DFT results

Calculations on P substituting for As (site 1 of 3) in Sr2AuCu3As4 in P-4m2 (1 in 16) with r2SCAN+SOC yield an electronic density of states near the Fermi level (within about 0.4 eV) of 0.337 states/eV per atom.